Simulation summary

r²SCAN gives an O atom (bonded to 2 In and 2 Ga; 3.29 Å from the defect) at interstitial H (charge -1; as H on metal; nearest metals Ga at 1.8 Å, In at 2.0 Å, Ga at 2.9 Å, In at 2.9 Å and In at 3.0 Å) in amorphous InGaZnO4 (remark: not checked against measurements; a learned potential made the glass; usually not the lowest form at this charge; without the cell's charged background, about 0.2 eV higher per unit of positive charge; with the core hole its sign may differ) an O 1s BE shift (initial state only) vs. mean O BE of the defect-free film of -0.04 eV and an O 1s binding energy shift in the initial-state approximation, relative to the same atom without the defect of -0.15 eV.